With r2SCAN, we obtain for an O atom (bonded to 2 In and 2 Zn; 3.38 Å from the defect) at an O vacancy (charge +2; the missing O was bonded to 3 In and 1 Ga; nearest metals In at 2.0 Å, In at 2.2 Å, Ga at 2.4 Å, In at 2.8 Å and Zn at 3.6 Å) in amorphous InGaZnO4 of low density (4.75 g/cm³) (remark: such values missed their lab check; a learned potential made the glass; includes a lasting rearrangement of the glass) a ¹⁷O C_Q of 3.62 MHz and an EFG tensor asymmetry of 0.11.
Calculations on an O atom (bonded to 1 In and 3 Zn; 3.09 Å from the defect) at an O vacancy (charge 0; the missing O was bonded to 3 In and 2 Zn; nearest metals Zn at 1.6 Å, In at 1.9 Å, In at 2.4 Å, Zn at 2.4 Å and In at 2.7 Å) in a-InZnO (In:Zn = 1:2) with LAK on r2SCAN geometries (remark: such values missed their lab check; a learned potential made the glass; includes a lasting rearrangement of the glass) yield a ¹⁷O C_Q of -1.75 MHz.
Calculations on an O atom (bonded to 1 In and 2 Ga; 3.93 Å from the defect) at interstitial H (charge -1; as H on metal; nearest metals Ga at 1.6 Å, Ga at 2.3 Å, Ga at 2.5 Å, Ga at 2.7 Å and Ga at 3.0 Å) in a-In–Ga–Zn–O with cation ratio In:Ga:Zn = 2:3:1 with r2SCAN (remark: such values missed their lab check; a learned potential made the glass; usually not the lowest form at this charge) yield a ¹⁷O C_Q of 4.80 MHz and an EFG tensor asymmetry of 0.75.
With HSE06 on r2SCAN geometries, we obtain for an O atom (neighbours Zn at 1.91 Å (which has 2 O), Zn at 2.00 Å (4 O), Zn at 2.09 Å (4 O), In at 2.24 Å (6 O); 2.84 Å from the defect) at an O vacancy (charge 0; the missing O was bonded to 1 In and 3 Zn; nearest metals Zn at 1.3 Å, Zn at 1.5 Å, Zn at 2.1 Å, In at 2.6 Å and In at 3.4 Å) in a-InZnO (In:Zn = 1:5) (remark: such values missed their lab check; a learned potential made the glass; includes a lasting rearrangement of the glass) a ¹⁷O C_Q of -1.29 MHz and an EFG tensor asymmetry of 0.52.
With HSE06 on r2SCAN geometries, we obtain for an O atom (bonded to 3 Ga; 3.58 Å from the defect) at interstitial H (charge +1; as a hydroxyl; nearest metals Ga at 2.4 Å, Ga at 2.6 Å, Ga at 2.7 Å, In at 2.8 Å and In at 2.9 Å) in amorphous In-Ga oxide (In:Ga = 1:5) (remark: such values missed their lab check; a learned potential made the glass) a ¹⁷O C_Q of 5.63 MHz.
With r2SCAN with semicore states, we obtain for an O atom (bonded to 2 In and 2 Zn at 1.98 to 2.15 Å) in a-InZnO (In:Zn = 2:1) (melt-quench model no. 4, without defects) (remark: such values missed their lab check; a learned potential made the glass) a ¹⁷O C_Q of -1.74 MHz.
With r2SCAN, we obtain for an O atom (bonded to 3 Ga; 2.84 Å from the defect) at an O vacancy (charge +2; the missing O was bonded to 2 Ga and 1 Zn; nearest metals Ga at 2.1 Å, Ga at 2.5 Å, Zn at 2.6 Å, Ga at 2.9 Å and Ga at 3.3 Å) in a-GaZnO (Ga:Zn = 5:1) (remark: such values missed their lab check; a learned potential made the glass; includes a lasting rearrangement of the glass) a ¹⁷O C_Q of 6.38 MHz and an EFG tensor asymmetry of 0.09.
With LAK on r2SCAN geometries, we obtain for an O atom (bonded to 1 In and 3 Zn at 1.93 to 2.26 Å) in a-InZnO (In:Zn = 1:3) (melt-quench model no. 5, without defects) (remark: such values missed their lab check; a learned potential made the glass) a ¹⁷O C_Q of -1.96 MHz.
Calculations on an O atom (bonded to 3 In and 1 Ga at 2.02 to 2.33 Å) in a-InGaO (In:Ga = 1:1) (melt-quench model no. 6, without defects) with LAK on r2SCAN geometries (remark: such values missed their lab check; a learned potential made the glass) yield a ¹⁷O C_Q of 1.95 MHz.
Calculations on an O atom (bonded to 2 In and 2 Ga; 2.32 Å from the defect) at an O vacancy (charge +2; the missing O was bonded to 2 In and 2 Ga; nearest metals In at 1.8 Å, Ga at 2.1 Å, In at 2.2 Å, Ga at 2.6 Å and Ga at 3.4 Å) in a-InGaO (In:Ga = 2:1) with r2SCAN (remark: such values missed their lab check; a learned potential made the glass; includes a lasting rearrangement of the glass) yield a ¹⁷O C_Q of 1.76 MHz and an EFG tensor asymmetry of 0.33.
Calculations on an O atom (bonded to 2 In and 1 Ga at 1.85 to 2.11 Å) in a-In–Ga–Zn–O with cation ratio In:Ga:Zn = 10:1:1 (melt-quench model no. 7, without defects) with LAK on r2SCAN geometries (remark: such values missed their lab check; a learned potential made the glass) yield a ¹⁷O C_Q of 4.24 MHz.
With r2SCAN with semicore states, we obtain for an O atom (bonded to 3 In at 2.03 to 2.13 Å) (the higher in coupling of 2 such) in a-In–Ga–Zn–O with cation ratio In:Ga:Zn = 4:1:1 (melt-quench model no. 7, without defects) (remark: such values missed their lab check; a learned potential made the glass) a ¹⁷O C_Q of 5.83 MHz.
Calculations on an O atom (bonded to 2 Ga and 1 Zn; 2.92 Å from the defect) at an O vacancy (charge +2; the missing O was bonded to 3 Zn; nearest metals Zn at 2.1 Å, Zn at 2.7 Å, Zn at 2.7 Å, Ga at 3.2 Å and Zn at 3.3 Å) in a-GaZnO (Ga:Zn = 1:2) with LAK on r2SCAN geometries (remark: such values missed their lab check; a learned potential made the glass; includes a lasting rearrangement of the glass) yield a ¹⁷O C_Q of 4.37 MHz.
Calculations on an O atom (bonded to 1 In and 2 Ga; 3.32 Å from the defect) at an O vacancy (charge +2; the missing O was bonded to 2 In, 1 Ga and 1 Zn; nearest metals Ga at 1.6 Å, Zn at 1.9 Å, In at 2.5 Å, In at 2.7 Å and In at 3.3 Å) in a-In–Ga–Zn–O with cation ratio In:Ga:Zn = 2:1:2 with LAK on r2SCAN geometries (remark: such values missed their lab check; a learned potential made the glass; includes a lasting rearrangement of the glass) yield a ¹⁷O C_Q of 5.39 MHz.
With r2SCAN with semicore states, we obtain for an O atom (bonded to 2 In and 2 Zn at 2.00 to 2.34 Å) in a-In–Ga–Zn–O with cation ratio In:Ga:Zn = 1:1:4 (melt-quench model no. 5, without defects) (remark: such values missed their lab check; a learned potential made the glass) a ¹⁷O C_Q of -1.07 MHz.
With HSE06 on r2SCAN geometries, we obtain for an O atom (bonded to 2 In and 2 Zn; 2.18 Å from the defect) at interstitial H (charge -1; as a hydroxyl; nearest metals Zn at 2.5 Å, In at 2.5 Å, Zn at 2.5 Å, Zn at 2.6 Å and In at 2.7 Å) in amorphous In-Ga-Zn oxide (In:Ga:Zn = 2:1:3) (remark: such values missed their lab check; a learned potential made the glass; it may ionize in a larger cell; metals trap two of the electrons, and in HSE06 such forms are almost never as stable as charge +1) a ¹⁷O C_Q of 1.77 MHz.
Calculations on an O atom (bonded to 3 Ga; 2.69 Å from the defect) at interstitial H (charge +1; as a hydroxyl; nearest metals Ga at 2.4 Å, In at 2.7 Å, Ga at 3.0 Å, Zn at 3.1 Å and Ga at 3.4 Å) in a-In–Ga–Zn–O with cation ratio In:Ga:Zn = 1:4:1 with r2SCAN (remark: such values missed their lab check; a learned potential made the glass; the sign means little, as η is near 1) yield a ¹⁷O C_Q of 5.89 MHz and an EFG tensor asymmetry of 0.93.
Calculations on an O atom (bonded to 4 In; 3.55 Å from the defect) at interstitial H (charge +1; as a hydroxyl; nearest metals In at 2.6 Å, In at 2.7 Å, In at 2.7 Å, In at 2.8 Å and In at 2.8 Å) in a-InZnO (In:Zn = 5:1) with r2SCAN (remark: such values missed their lab check; a learned potential made the glass) yield a ¹⁷O C_Q of 1.43 MHz and an EFG tensor asymmetry of 0.54.
With LAK on r2SCAN geometries, we obtain for an O atom (bonded to 4 Zn at 1.84 to 2.09 Å) in amorphous Ga-Zn oxide (Ga:Zn = 1:5) (defect-free, quenched sample 5) (remark: such values missed their lab check; a learned potential made the glass) a ¹⁷O C_Q of 0.91 MHz.
With r2SCAN, we obtain for an O atom (bonded to 2 In and 1 Ga; to 3 In and 1 Ga without the defect; 2.47 Å from the defect) at an O vacancy holding two H (charge +2; as one H on metal and a hydroxyl; the missing O was bonded to 4 In; nearest metals In at 2.1 Å, In at 2.5 Å, In at 2.6 Å, In at 3.1 Å and In at 3.7 Å) in a-In–Ga–Zn–O with cation ratio In:Ga:Zn = 3:1:1 (remark: such values missed their lab check; a learned potential made the glass) a ¹⁷O C_Q of 4.99 MHz and an EFG tensor asymmetry of 0.36.
Calculations on an O atom (bonded to 1 In and 2 Ga at 1.84 to 2.13 Å) in amorphous In-Ga oxide (In:Ga = 1:2) (defect-free, quenched sample 3) with r2SCAN with semicore states (remark: such values missed their lab check; a learned potential made the glass) yield a ¹⁷O C_Q of 5.55 MHz.
Calculations on an O atom (neighbours In at 2.11 Å (which has 5 O), In at 2.12 Å (6 O), In at 2.15 Å (4 O); 2.46 Å from the defect) at interstitial H (charge -1; as H on metal; nearest metals In at 1.9 Å, In at 2.0 Å, In at 2.6 Å, In at 3.2 Å and In at 3.5 Å) in a-InZnO (In:Zn = 1:1) with r2SCAN (remark: such values missed their lab check; a learned potential made the glass; usually not the lowest form at this charge) yield a ¹⁷O C_Q of 3.68 MHz and an EFG tensor asymmetry of 0.39.
Calculations on an O atom (bonded to 1 In, 1 Ga and 1 Zn; 2.56 Å from the defect) at interstitial H (charge -1; as H on metal; nearest metals Ga at 1.6 Å, Ga at 2.0 Å, Ga at 2.9 Å, In at 3.0 Å and Zn at 3.3 Å) in a-In–Ga–Zn–O with cation ratio In:Ga:Zn = 1:3:6 with HSE06 on r2SCAN geometries (remark: such values missed their lab check; a learned potential made the glass; usually not the lowest form at this charge) yield a ¹⁷O C_Q of 5.41 MHz.
Calculations on an O atom (bonded to 2 Ga and 2 Zn at 1.86 to 2.11 Å) in a-GaZnO (Ga:Zn = 1:1) (melt-quench model no. 3, without defects) with LAK on r2SCAN geometries (remark: such values missed their lab check; a learned potential made the glass) yield a ¹⁷O C_Q of 2.83 MHz.
Calculations on an O atom (bonded to 3 Ga; 3.21 Å from the defect) at an O vacancy (charge +2; the missing O was bonded to 3 Ga; nearest metals Ga at 1.6 Å, Ga at 2.1 Å, Ga at 2.2 Å, Ga at 3.1 Å and Ga at 3.3 Å) in amorphous Ga2O3 with HSE06 on r2SCAN geometries (remark: such values missed their lab check; a learned potential made the glass; includes a lasting rearrangement of the glass) yield a ¹⁷O C_Q of 5.82 MHz.
With LAK on r2SCAN geometries, we obtain for an O atom (bonded to 1 Ga and 3 Zn; 3.19 Å from the defect) at an O vacancy with one H 3.0 Å away (charge -1; as H on metal; the missing O was bonded to 2 Ga and 2 Zn; the metals nearest to the vacant site are Ga at 1.1 Å, Ga at 1.7 Å, Zn at 2.5 Å, Ga at 3.2 Å and Zn at 3.4 Å) in a-GaZnO (Ga:Zn = 2:1) (remark: such values missed their lab check; a learned potential made the glass; metals trap two of the electrons; includes a lasting rearrangement of the glass) a ¹⁷O C_Q of 3.61 MHz.
Calculations on an O atom (bonded to 1 Ga and 2 Zn; 2.94 Å from the defect) at an O vacancy (charge +2; the missing O was bonded to 1 In, 1 Ga and 2 Zn; nearest metals Ga at 2.0 Å, Zn at 2.1 Å, Zn at 2.5 Å, In at 2.7 Å and Ga at 3.5 Å) in a-In–Ga–Zn–O with cation ratio In:Ga:Zn = 1:3:2 with LAK on r2SCAN geometries (remark: such values missed their lab check; a learned potential made the glass; includes a lasting rearrangement of the glass) yield a ¹⁷O C_Q of 4.01 MHz.
With HSE06 on r2SCAN geometries, we obtain for an O atom (bonded to 3 In; 2.72 Å from the defect) at an O vacancy holding two H (charge 0; as two H on metals; the missing O was bonded to 4 In; nearest metals In at 2.0 Å, In at 2.2 Å, In at 2.3 Å, In at 2.4 Å and In at 3.3 Å) in In$_2$O$_3$ (amorphous) (remark: such values missed their lab check; a learned potential made the glass) a ¹⁷O C_Q of 5.70 MHz.
Calculations on an O atom (bonded to 2 In and 2 Zn; 2.52 Å from the defect) at an O vacancy holding one H (charge -1; as H on metal; the missing O was bonded to 2 In and 2 Zn; nearest metals Zn at 1.8 Å, In at 1.9 Å, In at 1.9 Å, Zn at 2.5 Å and Zn at 3.1 Å) in a-In–Ga–Zn–O with cation ratio In:Ga:Zn = 5:1:6 with LAK on r2SCAN geometries (remark: such values missed their lab check; a learned potential made the glass; the structure isn't a minimum in HSE06; metals trap two of the electrons, and in HSE06 such forms are almost never as stable as charge +1) yield a ¹⁷O C_Q of 1.35 MHz.